Computed values

formula  case  method  remark  result
interstitial-type F defect near the boundary of non-crystalline Al2O3 on non-crystalline InGaZn4O7  3.7 Å into the amorphous Al2O3 from interface 1, bonded to 1 Al at charge +1, bonded to 2 Al at charge -1  TASK  one site in one model; one charge is only metastable; the glass itself may hold the carrier; the same calculation in HSE06 missed its lab check  transition level above valence band of amorphous InGaZn4O7 (0/-1) -0.33 eV
W replacing Zn near the interface of an amorphous HfO2 layer on amorphous InGaZn4O7  0.3 Å into the amorphous HfO2 from interface 1  HSE06  one site in one model; one charge is only metastable; includes a wider rearrangement of the stack; this method missed its lab check  transition level above valence band of amorphous InGaZn4O7 (+4/+3) 3.00 eV; transition level above valence band of amorphous InGaZn4O7 (+3/+2) 3.61 eV